With hybrid DFT (HSE06), we obtain for Li<sub>2</sub>S<sub>3</sub>SeSnZn (space group P1) an electron effective mass of 0.35 electron masses.
Calculations on YHfNO2 (space group I212121) with DFT (PBEsol) yield a mean electronic relative permittivity of 5.972 and a long-wavelength refractive index (mean over directions) of 2.444.
With DFT (PBEsol), we obtain for Sc3AlN4 (space group R-3m) a volume of 10.4 Å³ per atom.
Calculations on AlAs<sub>4</sub>Ga<sub>2</sub>In (space group Amm2) (under uniaxial strain of -2% in the [100] direction) with r2SCAN+D4 yield a volume of 23.6 Å³ per atom.
With revTPSS, we obtain for Si<sub>2</sub>Sn (space group Imma) (at p = 0.5 GPa) a calculated band gap of 0.00 eV.
Calculations on CNRuTi (space group I-4m2) with DFT (LDA) yield a density of states within about 0.2 eV of the Fermi level of 0.680 states/eV per atom.
With DFT (r2SCAN), we obtain for CaCoMnP<sub>2</sub> (space group I-4m2) a density of states within about 0.2 eV of the Fermi level of 0.381 states/eV per atom, a shear modulus (Hill average) of 76.83 GPa, a Young's modulus (Hill average) of 179.8 GPa, an elastic constant C11 of 288.2 GPa, an elastic constant C12 of 75.09 GPa and an elastic constant C13 of 51.31 GPa.
With DFT (r2SCAN), we obtain for Cu<sub>2</sub>Ga<sub>2</sub>MgZn (space group P-3m1) a formation energy of -0.06 eV per atom.
With hybrid DFT (HSE06), we obtain for SeTeZn<sub>2</sub> (space group Cm) an electron effective mass of 0.19 electron masses.
With DFT (PBEsol), we obtain for antiperovskite Co<sub>3</sub>NZn a density of states within about 0.4 eV of the Fermi level of 1.023 states/eV per atom, a spin polarisation near the Fermi level of -22.72 %, a highest zone-centre vibration of the computed cell of 711.9 cm⁻¹ and a largest spin moment on one atom of 0.772 μB.
With DD-r2SCANH, we obtain for Mg3CdZn4Se8 (space group P3m1) (on the lattice of Mg3CdZn4S8) a calculated band gap of 3.10 eV.
Calculations on B<sub>2</sub>CaCo<sub>3</sub> (space group P6/mmm) with MS-PBEl yield a formation energy of -0.24 eV per atom.